DFT results

La2Ni4InSb3 [P-4m2] | DFT-r2SCAN | DOS at EF: 0.48 per eV per atom
LaScSb [P4/nmm] | r2SCAN+rVV10 | DOS at EF: 0.56 per eV per atom
Ti₄Ir₂Pd₃ [C2/m] | DFT-r2SCAN | DOS at EF: 0.80 per eV per atom
Sc₅Mg₂Ni₂Pd [P4/mbm] | DFT-r2SCAN | DOS at EF: 0.64 per eV per atom
V₂CuGa [Pmmm] | DFT-r2SCAN | DOS at EF: 0.46 per eV per atom
Ce₃IrI₃ [I4₁32] | r2SCAN+rVV10 | DOS at EF: 0.19 per eV per atom
La₃Rh₂Pt₂Ge₄ [Immm] | DFT-r2SCAN | DOS at EF: 0.55 per eV per atom
BaCaCu₂P₂ [P3̄m1] | DFT-r2SCAN | DOS at EF: 0.15 per eV per atom
Y₂AgGa₂ [P4/mbm] | DFT-r2SCAN | DOS at EF: 0.66 per eV per atom
C15 ScIr₂ | DFT-r2SCAN | DOS at EF: 0.61 per eV per atom
Ca₃In₂ [P4₂/mnm] | DFT-r2SCAN | DOS at EF: 0.58 per eV per atom
MnCu₅Al₆ [Immm] | DFT-r2SCAN | DOS at EF: 0.22 per eV per atom